Calculated properties

- uncharged 180° domain wall in an SnS-type monolayer of Sn2SeTe (Sn and Se above, Sn and Te below), wall started between rows of atoms, periodic cell of 10 unit cells holding two walls: r²SCAN+rVV10 (remark: not checked against measurements; the wall may be at a saddle, and functionals differ widely) σ_DW (negative if stripe domains are more stable) 42.17 meV/Å, width of the domain wall from the steepest gradient between rows 5.7 Å, max. polar off-centering between DWs divided by the monodomain value 0.97
- an uncharged 180° domain wall in an SnS-type monolayer of PbGeTe2 (Ge and Te above, Pb and Te below), started on a row with an upper metal, two walls per 10 cells: r²SCAN+rVV10 (remark: not checked against measurements; the wall may be at a saddle, and functionals differ widely) σ_DW (negative if stripe domains are more stable) 55.61 meV/Å, width of the domain wall from the steepest gradient between rows 6.3 Å, max. polar off-centering between DWs divided by the monodomain value 1.15